Simulation summary

With mBEEF, we obtain for Mg₂Cd₃Se₃Te₂ (R3m) (remark: doubtful: it includes the strain energy of another functional's geometry) a formation energy of -0.87 eV per atom.
Calculations on 1T-NbSe₂ (uniaxial strain ∥ [1-100]: +2.4%, transverse dimensions constant) with r2SCAN+rVV10+SOC yield a N(E) within ~0.2 eV of EF of 0.638 states/eV per atom and a mean Fermi speed of 4.281 10⁵ m/s.